Simulation summary

the gas-phase reaction TiCl3(StBu) → TiCl3(SH) + Me2C=CH2; CCSD(T)//PBE0-D3(BJ) (remark: not checked against measurements); reaction enthalpy at 298 K 88.0 kJ mol⁻¹
gas-phase reaction SiHF3 → SiF3 + H; PBE0-D3(BJ) (remark: not checked against measurements); reaction enthalpy at 298 K 398.0 kJ mol⁻¹; reaction entropy ΔS at T = 298 K and p = 1 bar 120 J/(mol K)
gas-phase reaction TeH(NEtMe) → TeH(NHMe) + C2H4; ωB97M(2)//PBE0-D3(BJ) (remark: not checked against measurements); reaction enthalpy at 298 K 84.9 kJ mol⁻¹
gas-phase reaction WO2Br2 → WO2Br + Br; ωB97M(2)//PBE0-D3(BJ) (remark: not checked against measurements); reaction enthalpy at 298 K 387.6 kJ mol⁻¹
gas-phase reaction SiH2(NMe2)2 + NH3 → SiH(NH2)(NMe2)2 + H2; PBE0-D3(BJ); reaction enthalpy at 298 K -52.3 kJ mol⁻¹; reaction entropy ΔSr (298 K, 1 bar) -36 J/(mol K)
the gas-phase ligand exchange Al(CH3CH(CH3)O)(CH3)2 + AlH3 → AlH(CH3)2 + AlH2(CH3CH(CH3)O); CCSD(T)//ωB97X-D3(BJ) (remark: not checked against measurements); enthalpy of reaction at 298 K 3.6 kJ mol⁻¹
gas-phase reaction cyclo[C(CH2CH3)CH2CH2CH2CH2CH] → cyclo[C(CH2CH3)CH2CH2CH2CHCH] + H; r²SCAN+rVV10//PBE0-D3(BJ) (remark: not checked against measurements); reaction enthalpy at 298 K 320.0 kJ mol⁻¹
gas-phase reaction cyclo[C(CH3)CH2CH2CHCHCH] → cyclo[C(CH3)CH2CHCHCHCH] + H; ωB97M-V//PBE0-D3(BJ); reaction enthalpy at 298 K 311.6 kJ mol⁻¹
the gas-phase reaction SiH2Br2 → SiHBr2 + H; CCSD(T)//PBE0-D3(BJ) (remark: not checked against measurements); reaction enthalpy at 298 K 377.3 kJ mol⁻¹
the gas-phase reaction IrCp(cod) + H2 → IrH(cod) + CpH, cod: 1,5-cyclooctadiene; CCSD(T)//PBE0-D3(BJ) (remark: not checked against measurements); reaction enthalpy at 298 K 240.3 kJ mol⁻¹
the gas-phase abstraction Pt(CH3)3Cp + OH → Pt(CH2)(CH3)2Cp + H2O; ωB97M-V//ωB97X-D3(BJ) (remark: this method missed its lab check on transition metals' reaction enthalpies); enthalpy of reaction at 298 K -71.9 kJ mol⁻¹; reaction free energy ΔG at 100 °C and 1 bar -74.6 kJ mol⁻¹; reaction free energy ΔG at 200 °C and 1 bar -75.8 kJ mol⁻¹; reaction free energy ΔG at 300 °C and 1 bar -77.0 kJ mol⁻¹; reaction free energy ΔG at 400 °C and 1 bar -78.4 kJ mol⁻¹
GaF3 + BCl3 → GaClF2 + BCl2F (gas-phase ligand exchange); ωB97M-V//ωB97X-D3(BJ) (remark: not checked against measurements); enthalpy of reaction at 298 K -96.2 kJ mol⁻¹; reaction free energy ΔG at 100 °C and 1 bar -102.8 kJ mol⁻¹; reaction free energy ΔG at 200 °C and 1 bar -104.5 kJ mol⁻¹; reaction free energy ΔG at 300 °C and 1 bar -106.1 kJ mol⁻¹; reaction free energy ΔG at 400 °C and 1 bar -107.7 kJ mol⁻¹
the gas-phase protolysis Ir(acac)(cod) + CH3OH → Ir(CH3O)(cod) + Hacac, Hacac: acetylacetone (enol), acac: acetylacetonate, cod: 1,5-cyclooctadiene; PBE0-D3(BJ)//ωB97X-D3(BJ) (remark: the same calculation in ωB97M-V missed its lab check on transition metals' reaction enthalpies); enthalpy of reaction at 298 K 141.7 kJ mol⁻¹
the gas-phase reaction MoCl4(PMe3)2 + NH3 → MoCl3(NH2)(PMe3)2 + HCl; r²SCAN-D4//PBE0-D3(BJ) (remark: not checked against measurements); reaction enthalpy at 298 K 51.3 kJ mol⁻¹
gas-phase reaction CH3CHCCCH2 → CH3CCCCH + H2; r²SCAN-D4//PBE0-D3(BJ) (remark: not checked against measurements); reaction enthalpy at 298 K 147.4 kJ mol⁻¹
gas-phase reaction SiI3OCH(CH2N(CH3)2)(CH3) → SiI3OCH(CH2NCH3)(CH3) + CH3; ωB97M(2)//PBE0-D3(BJ) (remark: not checked against measurements; a species has a lower, rearranged form); reaction enthalpy at 298 K 314.6 kJ mol⁻¹
gas-phase reaction WO2Cl → WO2 + Cl; ωB97M-V//PBE0-D3(BJ) (remark: spin-contaminated); reaction enthalpy at 298 K 470.2 kJ mol⁻¹
gas-phase reaction Lu(OMe)3 → LuH(OMe)2 + HCHO; PBE0-D3(BJ) (remark: not checked against measurements); reaction enthalpy at 298 K 259.9 kJ mol⁻¹; reaction entropy ΔSr (298 K, 1 bar) 147 J/(mol K)
the gas-phase reaction W(NEtMe)6 → WH(NEtMe)5 + MeN=CHMe; r²SCAN-D4//PBE0-D3(BJ) (remark: not checked against measurements); reaction enthalpy at 298 K 118.6 kJ mol⁻¹
the gas-phase abstraction AlH(CH3)2 + Cl → Al(CH3)2 + HCl; PBE0-D3(BJ)//ωB97X-D3(BJ); enthalpy of reaction at 298 K -86.6 kJ mol⁻¹
gas-phase reaction GeCl3(NEtMe) → GeCl3(NHMe) + C2H4; CCSD(T)//PBE0-D3(BJ) (remark: not checked against measurements); reaction enthalpy at 298 K 77.8 kJ mol⁻¹
the gas-phase ligand exchange SiH2Cl2 + Al(N(CH3)2)3 → SiHCl2N(CH3)2 + AlH(N(CH3)2)2; PW6B95-D3(BJ)//ωB97X-D3(BJ) (remark: not checked against measurements); enthalpy of reaction at 298 K 0.5 kJ mol⁻¹
the gas-phase ligand exchange WOF4 + BH3 → WH(O)F3 + BH2F; PBE0-D3(BJ)//ωB97X-D3(BJ) (remark: not checked against measurements); enthalpy of reaction at 298 K -18.4 kJ mol⁻¹
gas-phase reaction SiBr2I2 → SiBrI2 + Br; ωB97M(2)//PBE0-D3(BJ) (remark: not checked against measurements); reaction enthalpy at 298 K 357.1 kJ mol⁻¹